When rock salt PrN (Fm-3m) is calculated with r2SCAN+rVV10, the E_f is -1.57 eV per atom. When it is measured, the formation enthalpy is -327 kJ/mol (rock salt).